Compound	Symmetry	System	Functional	Result
Hf4ZnC3Te	P21/m, No. 11	-	DFT-r2SCAN	shear elastic modulus 87 GPa; E-modulus 218 GPa
Ni16Be8Si8H	I4mm, No. 107	nonmagnetic calculation	DFT-r2SCAN	mean atomic volume 9.6 A^3/atom
AgCdAlTe3	Cm, No. 8	H_{i}	r²SCAN+rVV10, against HSE06's band edges	donor depth below Ec 0.91 eV; energy of the defect's acceptor level (E_VBM = 0) 0.41 eV; deepest defect energy level (above the VBM or below the CBM, whichever is closer) 0.41 eV; formation energy of H_i⁺ at the VBM 1.20 eV
TiWFe4Al2	P4/mmm, No. 123	(111) face, nonmagnetic calculation	DFT-r2SCAN	E_surf 3.56 J m-2